Simulation summary

crystal	space group	system	method	remark	specific surface energy [J/m^2]
Ba$_2$Li$_2$S$_5$Th(100) surface	C2/m	film thickness 12.0 Å	r2SCAN	-	0.54
GaO$_2$Pd(11$\bar{2}$0) surface	R$\bar{3}$m	film thickness 13.2 Å	N12	doubtful: it includes the strain energy of another functional's geometry	1.19
PtRh$_2$(0001) surface	P$\bar{3}$m1	film thickness 6.6 Å	PBEsol	-	2.67
N$_5$ScZr$_4$(110) surface	I4/m	film thickness 15.2 Å	PET-MAD-S 1.6 (machine-learned potential)	-	2.41
Ag$_5$Al$_6$(100) surface	C2/m	film thickness 9.3 Å	HSE06	doubtful: it includes the strain energy of another functional's geometry	0.82
Al$_2$Ir(10$\bar{1}$0) surface	P$\bar{6}$2m	film thickness 6.1 Å	r2SCAN+SOC	doubtful: it includes the strain energy of another functional's geometry	1.95
Rb$_2$SnSrTe$_4$(001) surface	I$\bar{4}$2m	film thickness 19.9 Å	PBEsol+D3(BJ)	doubtful: it includes the strain energy of another functional's geometry	0.69
AgLa$_2$Sn$_2$(100) surface	P4/mbm	film thickness 15.2 Å	PBEsol	-	1.00
AsGa$_3$NSb(010) surface	Imm2	film thickness 9.8 Å	r2SCAN	-	0.32
Au$_6$HfMg$_5$(100) surface	C2/m	film thickness 20.9 Å	PBEsol	-	0.94
Hf$_2$N(001) surface	Pnnm	film thickness 9.6 Å	LDA+SOC	doubtful: it includes the strain energy of another functional's geometry	2.72
IrRu$_2$Si$_3$(110) surface	P4/mmm	film thickness 6.3 Å	PET-OMAD-S (machine-learned potential)	-	1.36
LaPt2ZnSi	P4/nmm	(100) surface, 8.4 Å film	HSE06	doubtful: it includes the strain energy of another functional's geometry	1.10
SrAuBi	F-43m	(110) surface, 10.0 Å film	HSE06	doubtful: it includes the strain energy of another functional's geometry	0.55
CPRu$_2$Y(100) surface	Cmcm	film thickness 3.7 Å	SevenNet-l3i5 (machine-learned potential)	-	1.54
Ca$_2$Mg$_3$Y(110) surface	P4/mmm	film thickness 5.4 Å	r2SCAN+D3(BJ)	-	0.83
Mn$_2$P$_2$Zr(100) surface	I4/mmm	film thickness 3.8 Å	PBEsol+SOC	-	2.54
AuPdTi(110) surface	I4mm	film thickness 9.4 Å	r2SCAN	-	1.57
Cu$_3$Rh(100) surface	I4/mmm	film thickness 3.7 Å	r2SCAN+SOC	-	1.92
ScAgTe2	R3m	(11-20) surface, 8.4 Å film	mBEEF	doubtful: it includes the strain energy of another functional's geometry	0.33
AuBaSn(11$\bar{2}$0) surface	P6$_3$/mmc	film thickness 7.0 Å	r2SCAN	-	0.70
Zn5S3Se2	Imm2	(100) surface, 7.7 Å film	HSE06	doubtful: it includes the strain energy of another functional's geometry	0.40
ordered Cd$_{0.8}$Hg$_{0.2}$Se$_{0.2}$Te$_{0.8}$(010) surface	Imm2	film thickness 11.4 Å	Stillinger-Weber (force field)	-	0.60
MgRuRhSi	F-43m	(110) surface, 6.3 Å film	r2SCAN	-	1.90